DFT results

Formula, Symmetry, System, Method, Remark, ΔE_f [eV per atom], experiment
Hf2SnO6, P-3m1, -, r²SCAN, -, -3.10, -
LaZnSbO, P4/nmm, -, GGA-PBE, -, -1.74, -
MnCo3Ge2, Pnma, -, GGA-PBE, -, -0.14, -
2H-SiC, P63mc, started as wurtzite, GGA-PBEsol, -, -0.27, "SiC (β, cubic, F-43m): formation enthalpy = -65.3 kJ/mol (298 K)"
SnO2, P3_121, -, PBE+D3(BJ), doubtful: it includes the strain energy of another functional's geometry, -1.38, "SnO2 (rutile, P42/mnm): formation enthalpy = -2.006 eV/atom"
B3PAsSb, P3m1, -, GGA-PBE, -, 0.09, -
RuCoRh, I4mm, -, GGA-PBE, doubtful: it includes the strain energy of another functional's geometry, 0.13, -
KScHf2O6, Pmm2, -, GGA-PBE, doubtful: it includes the strain energy of another functional's geometry, -3.17, -